Computed values

crystal, space group, theory, remark, energy of mixing from CaMg5Cu2 and CaMg5Zn2 in the Immm structure [meV/atom]
CaMg5ZnCu, Imm2, LDA, doubtful: the cell and its end members may not have kept one structure, 5.739